Calculated properties

one V atom adsorbed on free-standing monolayer h-BN with a six-atom (one-ring) hole whose 6 rim atoms are each capped by one H, adsorption site, 72-atom periodic sheet
functional: r²SCAN+rVV10
top filled electronic level, measured from the vacuum level on the side where the atom sits: -3.44 eV
energy of the lowest unoccupied state referenced to the atom-side vacuum level: -2.28 eV

the aqueous oxidation of the Si-H bond of Si(OSiH3)3-H (a cluster model of silicon's native oxide) by peracetic acid, 3 further explicit waters, etchant at 1 mol/L, multistep oxidation
functional: PBE0-D3(BJ)/SMD//B3LYP-D4
remark: this method missed its lab check
relative Gibbs energy of the pre-reactive complex (25 °C, separated reactants as zero): 26.7 kJ/mol
free energy ΔG of the reaction intermediate referenced to infinitely separated reactants (adduct, 25 °C): 72.4 kJ/mol
ΔG(25 °C) for separated reactants → TS2 (Si–H and O–O cleavage with H–O formation and H transfer): 96.0 kJ/mol
Gibbs free energy of the product complex relative to the separated reactants at 25 °C: -427.2 kJ/mol

H-transfer step from adsorbed CH3C(O)CHCCH2 to the Mo(321) surface, CH3C(O)CHCCH2* → CH3C(O)CHCCH* + H*
functional: rev-vdW-DF2
C-H bond length in the transition state (breaking bond): 1.42 Å
imaginary frequency of the transition state (magnitude, rigid slab): 788 cm⁻¹
net Bader charge of the adsorbate at the transition state: -1.69 e
zero-point energy correction to the forward activation energy: -0.10 eV

adsorbed Pt monomer on the clean (001) surface of beta-Mo2N
functional: RPBE
remark: the same calculation in r2SCAN+rVV10 missed its lab check on metal adatoms
E_ads (vs. isolated atom, negative = bound): -5.130 eV

third intermediate in the aqueous cleavage of the Ge-O bond of GeCl2(OH)-OGeH3 (a cluster model of GeO2) by water, 3 further explicit waters, in pure water, associative path; at this point: adduct
functional: B3LYP-D4/C-PCM
d(Ge–O) for the bond to the leaving group: 1.947 Å

zirconium disilicide (Cmcm, No. 63), Si randomly substituted for Zr, 2.9 defects per 100 lattice sites, i.e. 9% of the Zr sublattice, static lattice, directionally averaged
functional: LDA + Kubo-Greenwood on PBEsol geometries
remark: not checked against measurements; many defects may have changed form on relaxing
ρ_0: 100 uOhm cm
concentration-normalised residual resistivity of the defects: 34 μΩ cm per % of sites

ordered Hf0.5Zr0.5O2 (P-1, No. 2), P interstitial, chemically ordered alloy
functional: r²SCAN with HSE06 band edges
remark: a lower state may be missing
zero-phonon line energy E_ZPL for capture of a hole by the defect with charge -3: 3.95 eV
d_FC (hole capture, initial charge state -3): 1.07 eV
average phonon energy ⟨ħω⟩ for hole trapping at a defect of charge -3: 49 meV
Huang–Rhys factor S (lower bound, hole capture, q = -3): 22.0
classical energy barrier for hole capture by multiphonon emission at charge -3: 1.93 eV
PL FWHM (300 K, hole capture, initial charge -3): 0.63 eV

α-Al2O3 (R-3c), P on Al's site, net spin 0 μB at charge -2 and 1 μB at charge -3
functional: r2SCAN meta-GGA
remark: one charge is never the lowest (negative U); from an extrapolated curve; such values missed their lab check
relaxation energy in charge state -3, from the equilibrium geometry of charge state -2: 2.31 eV
Huang–Rhys factor on the q = -3 potential energy surface, starting from the q = -2 structure: 47

T-phase (P42/nmc) HfO2 (112) film with 8 layers of metal ions and vacuum on both sides, surface cell repeated 2 by 1, nothing adsorbed, indexed using cell edges of 3.6, 3.6 and 5.2 Å
functional: r²SCAN+rVV10
remark: not checked against measurements; only metastable; rough
singlet-to-triplet excitation energy: 4.6 eV

hydroxylated monoclinic ZrO2(-111), with 4.5 bridging OH per nm², surface O atom (bonded to H and Zr; accepting an H bond from O; 0.8 Å above the adsorbate-free surface's top heavy atom) beside intact adsorbed iPrOH, coverage 0.75 per nm²
functional: PBEsol ΔSCF on r²SCAN+rVV10 geometries
remark: its lab check passed, but had no case like this; a bond of the surface opens
E_B(O 1s) (adsorbate-free surface E_vac = 0, calibrated to one experimental line): 535.89 eV
ΔE_B(O 1s) relative to the substrate line: 1.06 eV

MoOCl3 adsorbed on Si-terminated tetragonal MoSi2(112) precovered with 12.1 O per nm², 1.24 nm² cell
functional: rev-vdW-DF2
remark: the surface itself rearranges; it may split as it lands; the layer has a lower arrangement that the search missed; may include a further rebuilding of the surface
shortest Cl–Si bond length between adsorbate and surface: 2.51 Å
longest molybdenum-chlorine bond length in the adsorbate: 2.35 Å
d_Mo–O of the adsorbed species: 1.67 Å

6-atom tin cluster on the (111) surface of silicon, each top Si atom capped by one H, lowest-energy structure found, unreacted with the surface
functional: r²SCAN+rVV10
remark: this method missed its lab check
island binding energy per atom with respect to well-separated adatoms (> 0 if bound): 1.95 eV
E_b/n relative to isolated gas-phase atoms (positive = bound): 2.75 eV